{"formula": "HfNbO4", "sg": "C2/m", "xc": "DFT-r2SCAN", "formation energy [eV/atom]": -3.23}